crystal; space group; theory; DOS effective mass md* of the conduction band [mₑ]; 300 K effective density of conduction-band states NC [cm⁻³]; spacing of the two lowest CBs [eV]; mh* [mₑ]; density of states effective mass of holes [mₑ]; valence band effective density of states Nv at room temperature [cm⁻³]
monoclinic Na2MgSi5O12; #13; r2SCAN meta-GGA; 0.45; 7.5e+18; 1.95; 13; 12; 1.1e+21
CsSbF6; R-3; r2SCAN meta-GGA; 0.86; 2e+19; 4.60; 31; 38; 5.8e+21
monoclinic NaInCl2F2; #13; r2SCAN meta-GGA; 0.56; 1e+19; 0.79; 2.5; 6.5; 4.2e+20
triclinic Cs2ZnP2Se6; #2; r2SCAN+rVV10; 0.92; 2.2e+19; 0.19; 3.8; 4.6; 2.4e+20